First-principles data

compound  space group  theory  result
Pb3HgSnS5  R3m, No. 160  LC-ωPBE  theoretical minimum vertical band gap 4.482 eV
Rb2CaMgF6  Fm-3m, No. 225  GGA-PBEsol  ν (Hill average) 0.260; longitudinal wave speed c_L in a polycrystal 5.339 km/s; v_t (polycrystal) 3.040 km/s; elastic-constant Debye temperature T_D 406.1 K